We ran r2SCAN on FeB-type hafnium monosilicide [Pnma] (r2SCAN structure, axes b < c < a) and found that its ballistic conductance per area (across the (001) plane) is 0.221 ×10¹⁵ S/m², its ballistic conductance per area (across the (100) plane) is 0.235 ×10¹⁵ S/m², its ballistic conductance per area (across the (010) plane) is 0.251 ×10¹⁵ S/m², its ballistic conductance per area (across the (110) plane) is 0.244 ×10¹⁵ S/m², its ballistic conductance per area (across the (101) plane) is 0.230 ×10¹⁵ S/m² and its ballistic conductance per area (across the (011) plane) is 0.246 ×10¹⁵ S/m².

When Ca7 N2 Tl3 [Cmmm] (r2SCAN structure, axes c < a < b) is calculated with LAK, the ballistic conductance per area (across the (001) plane) is 0.394 ×10¹⁵ S/m², the ballistic conductance per area (across the (100) plane) is 0.251 ×10¹⁵ S/m², the ballistic conductance per area (across the (010) plane) is 0.142 ×10¹⁵ S/m², the ballistic conductance per area (across the (110) plane) is 0.254 ×10¹⁵ S/m², the ballistic conductance per area (across the (101) plane) is 0.399 ×10¹⁵ S/m² and the ballistic conductance per area (across the (011) plane) is 0.396 ×10¹⁵ S/m².

We ran r2SCAN on NbRu [P4/mmm] (r2SCAN structure) (remark: the lattice has imaginary phonons at 295 K in one or more functionals) and found that its ballistic conductance per area (across the (001) plane) is 1.45 ×10¹⁵ S/m², its ballistic conductance per area (across the (100) plane) is 1.27 ×10¹⁵ S/m², its ballistic conductance per area (across the (110) plane) is 1.26 ×10¹⁵ S/m², its ballistic conductance per area (across the (101) plane) is 1.44 ×10¹⁵ S/m² and its ballistic conductance per area (across the (111) plane) is 1.42 ×10¹⁵ S/m².

We ran r2SCAN on KAu4Sn6 [Fddd] (r2SCAN structure, axes a < b < c) and found that its ballistic conductance per area (across the (111) plane) is 0.319 ×10¹⁵ S/m².

When B19 WIr is calculated with r2SCAN with spin–orbit coupling (remark: not checked against measurements), the ballistic conductance per area (across the (001) plane) is 0.741 ×10¹⁵ S/m², the ballistic conductance per area (across the (100) plane) is 0.829 ×10¹⁵ S/m², the ballistic conductance per area (across the (010) plane) is 0.933 ×10¹⁵ S/m², the ballistic conductance per area (across the (110) plane) is 0.956 ×10¹⁵ S/m², the ballistic conductance per area (across the (101) plane) is 0.831 ×10¹⁵ S/m² and the ballistic conductance per area (across the (011) plane) is 0.924 ×10¹⁵ S/m².

We ran HSE06 on B1 Ni1 Ta1 [Cmcm] (r2SCAN structure, axes c < a < b) and found that its ballistic conductance per area (across the (111) plane) is 0.451 ×10¹⁵ S/m².

When Pd16 S7 [I-43m] (r2SCAN structure) is calculated with r2SCAN, the ballistic conductance per area (across the (001) plane) is 0.275 ×10¹⁵ S/m², the ballistic conductance per area (across the (110) plane) is 0.278 ×10¹⁵ S/m² and the ballistic conductance per area (across the (111) plane) is 0.273 ×10¹⁵ S/m².

When C54 TiSi2 [Fddd] (r2SCAN structure, axes a < b < c) is calculated with HSE06, the ballistic conductance per area (across the (001) plane) is 0.522 ×10¹⁵ S/m², the ballistic conductance per area (across the (100) plane) is 0.644 ×10¹⁵ S/m², the ballistic conductance per area (across the (010) plane) is 0.578 ×10¹⁵ S/m², the ballistic conductance per area (across the (110) plane) is 0.632 ×10¹⁵ S/m², the ballistic conductance per area (across the (101) plane) is 0.619 ×10¹⁵ S/m² and the ballistic conductance per area (across the (011) plane) is 0.598 ×10¹⁵ S/m².

We ran HSE06 on YTe3 [Cmcm] (r2SCAN structure, axes a < c < b) (remark: without dispersion, so weakly bound layers or chains may lie too far apart) and found that its ballistic conductance per area (across the (001) plane) is 0.492 ×10¹⁵ S/m², its ballistic conductance per area (across the (100) plane) is 0.492 ×10¹⁵ S/m², its ballistic conductance per area (across the (010) plane) is 0.0220 ×10¹⁵ S/m², its ballistic conductance per area (across the (110) plane) is 0.485 ×10¹⁵ S/m², its ballistic conductance per area (across the (101) plane) is 0.411 ×10¹⁵ S/m² and its ballistic conductance per area (across the (011) plane) is 0.486 ×10¹⁵ S/m².

We ran LAK on Cu3Au-type TaIr3 (remark: not checked against measurements) and found that its ballistic conductance per area (across the (001) plane) is 0.529 ×10¹⁵ S/m², its ballistic conductance per area (across the (110) plane) is 0.502 ×10¹⁵ S/m², its ballistic conductance per area (across the (111) plane) is 0.512 ×10¹⁵ S/m² and its ballistic conductance per area (mean over all planes) is 0.514 ×10¹⁵ S/m².

When B33 ZrPd (r2SCAN structure, axes a < c < b) is calculated with PBEsol (remark: the lattice has imaginary phonons at 295 K in one or more functionals), the ballistic conductance per area (across the (001) plane) is 0.384 ×10¹⁵ S/m², the ballistic conductance per area (across the (100) plane) is 0.467 ×10¹⁵ S/m², the ballistic conductance per area (across the (010) plane) is 0.447 ×10¹⁵ S/m², the ballistic conductance per area (across the (110) plane) is 0.468 ×10¹⁵ S/m², the ballistic conductance per area (across the (101) plane) is 0.475 ×10¹⁵ S/m² and the ballistic conductance per area (across the (011) plane) is 0.394 ×10¹⁵ S/m².

We ran r2SCAN on B1 La1 Ni4 [P6/mmm] (r2SCAN structure) and found that its ballistic conductance per area (across the (0001) plane) is 0.659 ×10¹⁵ S/m², its ballistic conductance per area (across the (10-10) plane) is 0.299 ×10¹⁵ S/m², its ballistic conductance per area (across the (11-20) plane) is 0.300 ×10¹⁵ S/m² and its ballistic conductance per area (across the (10-11) plane) is 0.447 ×10¹⁵ S/m².